Q: What does r2SCAN+rVV10 give for rutile TiO2 with 1 Al for Ti and 1 P for Ti in 16 formula units (lowest arrangement found, stress-free, space group P1) (remark: not checked against measurements; the rutile cell can't hold a distortion that may lower it)?
A: The share of O in the valence band edge is 0.97, the share of Ti in the conduction band edge is 0.95 and the share of O in the conduction band edge is 0.05.

Task: estimate the r2SCAN+rVV10 result for a (110) superlattice of rutile TiO2 and SnO2 (1 and 3 cation planes in turn, stress-free, space group Pm) (remark: not checked against measurements).
Answer: share of O in the valence band edge 1, share of Sn in the conduction band edge 0.47, share of O in the conduction band edge 0.38 and share of Ti in the conduction band edge 0.16

Q: What does r2SCAN+rVV10 give for perovskite-phase CaTiO$_3$ with La occupying 1 of the Ca sites and Ga occupying 1 of the Ti sites in 8 formula units (space group P1, single quasi-random configuration, relaxed stress-free cell) (remark: not checked against measurements)?
A: The share of O in the valence band edge is 0.94 and the share of Ti in the conduction band edge is 0.94.

Q: What does r2SCAN+rVV10 give for SrHfO$_3$ perovskite (1 Y replacing Hf, 1 H interstitial, 8-f.u. cell) (stress-free P1 structure, lowest-energy arrangement identified) (remark: not checked against measurements)?
A: The share of O in the valence band edge is 0.86, the share of Y in the valence band edge is 0.10, the share of Hf in the conduction band edge is 0.84, the share of Sr in the conduction band edge is 0.10 and the share of O in the conduction band edge is 0.05.

Task: estimate the r2SCAN+rVV10 result for BaSnO$_3$ crystallized in a perovskite lattice ((001) film, -2% epitaxial strain, I4/mcm structure) (remark: not checked against measurements).
Answer: share of O in the valence band edge 0.99, share of Sn in the conduction band edge 0.68 and share of O in the conduction band edge 0.32

Q: What does r2SCAN+rVV10 give for the Ruddlesden–Popper (RP) compound Sr$_2$TiO$_4$ (coherent (001) epitaxy on LaNiO$_3$, no misfit relaxation, film symmetry I4/mmm) (remark: not checked against measurements)?
A: The share of O in the valence band edge is 0.97 and the share of Ti in the conduction band edge is 0.95.

Task: estimate the r2SCAN+rVV10 result for Ruddlesden-Popper Sr5Ti4O13 ((001) film at +3% biaxial strain, space group Cmc21) (remark: not checked against measurements).
Answer: share of O in the valence band edge 0.98, share of Ti in the conduction band edge 0.88 and share of O in the conduction band edge 0.09

Task: estimate the r2SCAN+rVV10 result for rutile-type TiO$_2$ with 1 In and 1 P substituted on the Ti sublattice per 8-formula-unit cell (lowest-energy arrangement identified, zero stress, space group Cm (No. 8)) (remark: not checked against measurements).
Answer: share of O in the valence band edge 0.97, share of Ti in the conduction band edge 0.92 and share of O in the conduction band edge 0.07